First-principles data

[hybrid DFT (HSE06)] Ti6RuFe in No. 139: DOS near E_F (about ±0.2 eV) = 0.752 states/eV per atom
[rMS-RPBEl] La3AuZn2 in No. 123: DOS near E_F (about ±0.2 eV) = 0.908 states/eV per atom
[hybrid DFT (HSE06)] FeWO4Cl in No. 129 (remark: not the ground state): largest atomic spin magnetic moment = 4.196 Bohr magnetons
[DFT (r2SCAN)] Ba2Zn2O2SeTe in P3m1, (11-20) surface, 10.5 Å film: E_surf = 0.43 J m⁻²
[MACE-MPA-0 (machine-learned potential)] LaCu2InO4 in No. 164: K_0 = 106 GPa
[DFT-PBEsol] LuYO4, (010) film, about 7 Å thick (on the ordered crystal's own axes), with Dy for the outermost Lu: net magnetic moment μ = 0.42 Bohr magnetons per atom
[DFT (r2SCAN)] HgSbTeI in No. 8: computed E_g^dir = 1.382 eV
[r²SCAN-L] Pd7GaAs2 in No. 139: DOS near E_F (about ±0.4 eV) = 0.387 states/eV per atom
[r²SCAN+rVV10] ScGaN2 in No. 12, (010) slab, 4.6 Å thin film (remark: doubtful: the cell's symmetry or starting geometry may have kept it from a lower structure): E_surf = 2.99 J m⁻²
[DFT-PBEsol] GaAl2C in No. 194, Sn dopant on an Al site, substituted fraction x = 1/36 (remark: doubtful): ΔE_sub = 1.51 eV
[OFR2] La2Pd4InAl3 in No. 21, neutral antisite In on the La sublattice, 30-atom cell, μ_i = μ_i(pure element) (remark: doubtful: it includes the strain energy of another functional's geometry): defect formation energy = 2.48 eV
[SCAN+rVV10] Zr4TaS10 in No. 12, sheet, 1-layer-thick film (remark: doubtful: it includes the strain energy of another functional's geometry): enthalpy of formation = -1.62 eV per atom
[DFT (r2SCAN)] ZnInGa3 in P1, Ag substituting for Zn, 1 in 5: unit cell dimension a = 4.090 angstrom, length of lattice vector b = 4.091 angstrom, cell parameter along the c axis = 6.503 angstrom, average nearest-neighbor distance at the 5-coordinate dopant site = 2.664 angstrom, relative change in mean atomic volume = 0.237 %
[DFT (r2SCAN)] Cd5ZnSTe5 in No. 25, neutral missing Te atom (site 2 of 5), 24 atoms per supercell: average outward displacement of the defect's nearest neighbors = -0.385 angstrom, max. displacement of host atoms = 1.054 angstrom
[DFT (r2SCAN)] CuZnP2O7 in C2, neutral Cu interstitial, 33-atom cell: max. displacement of host atoms = 0.618 angstrom
[DFT-PBEsol] IrCo5Al6 in No. 65, (010) slab, 6.1 Å thin film: E_surf = 2.47 J m⁻²